Calculated properties

| Compound | System | Method | Remark | Result |
|---|---|---|---|---|
| amorphous MoO3 with 4.1 OH per nm² (a model of molybdenum's native oxide) | reaction O-[C4H12NSi]* + MoO2Cl2 → O-MoOCl2(O[C4H12NSi])* at a full inhibitor layer of bis(dimethylamino)dimethylsilane (bound by SiMe2(NMe2)2 + H* → SiC4H12N* + C2H7N; 2.0 per nm²), 1.46 nm² cell | r2SCAN+rVV10 | one patch of a glass that a learned potential made | atoms-in-molecules (AIM) charge of the reacting Si atom at the transition state 3.08 e; atoms-in-molecules (AIM) charge of the reacting Mo atom at the transition state 2.53 e |
| Cl/NH-terminated β-Si3N4(0001) (6.0 Cl nm⁻², 6.0 NH nm⁻²) | reaction HfCl4 → HfCl4 (which only trades Cl with the surface, and is left with no bond to it), 1.50 nm² cell | r2SCAN+rVV10 | - | atoms-in-molecules (AIM) charge of the reacting Si atom at the transition state 3.01 e; atoms-in-molecules (AIM) charge of the reacting Hf atom at the transition state 2.43 e |
| amorphous Al2O3 with 7.2×10¹⁴ OH/cm² | reaction O-[C3H9Si]* + MoO2(acac)2 → O-MoO(acac)2(O[C3H9Si])* (MoO2(acac)2 = bis(acetylacetonato)dioxomolybdenum) at a full inhibitor layer of (dimethylamino)trimethylsilane (bound by SiMe3(NMe2) + H* → SiC3H9* + C2H7N; 2.7 per nm²), 1.11 nm² cell | r2SCAN+rVV10 | one patch of a glass that a learned potential made; the slab has a lower form | atoms-in-molecules (AIM) charge of the reacting Si atom at the transition state 3.04 e; atoms-in-molecules (AIM) charge of the reacting Mo atom at the transition state 2.75 e |
| 4H-SiC(0001), with one H on each top Si atom | reaction Si-H* + Mo(PhEt)2 → Si-Mo(PhEt)(PhEt·H)* (Mo(PhEt)2 = bis(ethylbenzene)molybdenum), 0.98 nm² cell | r2SCAN+rVV10 | crowded by its periodic images; on the hexagonally stacked one of this polytype's two terraces; other bonds change too | atoms-in-molecules (AIM) charge of the reacting Si atom at the transition state 2.01 e; atoms-in-molecules (AIM) charge of the reacting H atom at the transition state -0.12 e; atoms-in-molecules (AIM) charge of the reacting Mo atom at the transition state 0.89 e; atoms-in-molecules (AIM) charge of the reacting C atom at the transition state -0.05 e |
| α-cristobalite SiO2(101) with 4.9 Cl per nm² | reaction MoOCl4 → MoOCl4(Cl)* (in which the surface's Si-Cl bond parts, with what it took from the surface in brackets), 1.63 nm² cell | r2SCAN+rVV10 | - | atoms-in-molecules (AIM) charge of the reacting Si atom at the transition state 3.30 e; atoms-in-molecules (AIM) charge of the reacting Cl atom at the transition state -0.65 e; atoms-in-molecules (AIM) charge of the reacting Mo atom at the transition state 2.38 e; atoms-in-molecules (AIM) charge of the reacting O atom at the transition state -0.95 e |